Calculated properties

| crystal | system | functional | remark | result |
|---|---|---|---|---|
| wurtzite GaN with Sr on 4.17% of the cation sites and Ti on 4.17% of the cation sites | stress-free, one quasi-random Ga44Sr2Ti2N48 cell, single domain | r2SCAN+rVV10 | not checked against measurements | stiffness tensor element c11 326 GPa; stiffness tensor element c12 135 GPa; stiffness tensor element c13 105 GPa; stiffness tensor element c33 350 GPa; stiffness tensor element c44 86 GPa |
| wurtzite AlN doped with Y (16.7% of all cation sites), with the dopants filling adjacent c-planes in sequence | stress-free, Al40Y8N48 cell, single domain | r2SCAN+rVV10 | not checked against measurements | stiffness tensor element c11 317 GPa; stiffness tensor element c12 121 GPa; stiffness tensor element c13 115 GPa; stiffness tensor element c33 311 GPa; stiffness tensor element c44 49 GPa |
| polar orthorhombic (Pca21) HfO2 with Al on 12.5% of the cation sites and compensating vacancies on 3.12% of the O sites | (001) film at 0% biaxial strain, one quasi-random Hf28Al4O62 cell, single domain, axis 1 the long one and 3 along the polarization as counted from fluorite | LDA | not checked against measurements; a more distorted form of the stress-free polar phase is lower | stiffness tensor element c11 309 GPa; stiffness tensor element c22 375 GPa; stiffness tensor element c33 365 GPa; stiffness tensor element c23 126 GPa; stiffness tensor element c13 93 GPa; stiffness tensor element c12 125 GPa |
| Pca2₁ ZrO2 with Ge on 12.5% of the cation sites, clustered on neighbouring sites | stress-free, Zr28Ge4O64 cell, single domain, axis 1 the long one and 3 along the polarization as counted from fluorite | r²SCAN | not checked against measurements | stiffness tensor element c11 280 GPa; stiffness tensor element c22 375 GPa; stiffness tensor element c33 371 GPa; stiffness tensor element c23 133 GPa; stiffness tensor element c13 81 GPa; stiffness tensor element c12 120 GPa |
| wurtzite AlN doped with In (8.33% of all cation sites), with the dopants filling adjacent c-planes in sequence | stress-free, Al44In4N48 cell, single domain | LDA | not checked against measurements | stiffness tensor element c11 373 GPa; stiffness tensor element c12 139 GPa; stiffness tensor element c13 111 GPa; stiffness tensor element c33 364 GPa; stiffness tensor element c44 105 GPa |
| polar orthorhombic (Pca21) ZrO2 with Dy on 12.5% of the cation sites and compensating vacancies on 3.12% of the O sites | stress-free, one quasi-random Zr28Dy4O62 cell, single domain, axis 1 the long one and 3 along the polarization as counted from fluorite | LDA | not checked against measurements; a more distorted form of the stress-free polar phase is lower | stiffness tensor element c11 336 GPa; stiffness tensor element c22 374 GPa; stiffness tensor element c33 384 GPa; stiffness tensor element c23 143 GPa; stiffness tensor element c13 135 GPa; stiffness tensor element c12 157 GPa |
| Sr-Zr co-doped wurtzite AlN with 8.33% Sr and 8.33% Zr on the cation sites | stress-free, one quasi-random Al40Sr4Zr4N48 cell, single domain | HSE06 | not checked against measurements | stiffness tensor element c11 315 GPa; stiffness tensor element c12 133 GPa; stiffness tensor element c13 113 GPa; stiffness tensor element c33 292 GPa; stiffness tensor element c44 95 GPa |
| polar orthorhombic (Pca21) Hf0.5Zr0.5O2 with Eu on 6.25% of the cation sites and compensating vacancies on 1.56% of the O sites | stress-free, one quasi-random Hf15Zr15Eu2O63 cell, single domain, axis 1 the long one and 3 along the polarization as counted from fluorite | PBEsol | not checked against measurements | stiffness tensor element c11 356 GPa; stiffness tensor element c22 365 GPa; stiffness tensor element c33 359 GPa; stiffness tensor element c23 123 GPa; stiffness tensor element c13 114 GPa; stiffness tensor element c12 144 GPa |